When a F–Li defect pair (F_N–Li_Ga) in wurtzite GaN (charge +1, spin 1/2, about Cs symmetry, nucleus: Li with 3 N at 1.92 to 2.37 Å and 1 F at 2.07 Å, part of the defect, 2.37 Å from the atom with the most spin) is calculated with DD-PBE0 on HSE06 geometries, the isotropic ⁷Li hyperfine coupling a is -7.79 MHz, the axial ⁷Li hyperfine coupling b (A∥ = a + 2b) is 2.67 MHz, the quadrupole coupling eQVzz/h of ⁷Li is 0.40 MHz and the net spin on the atom (in its Voronoi cell) is 0.024 electrons.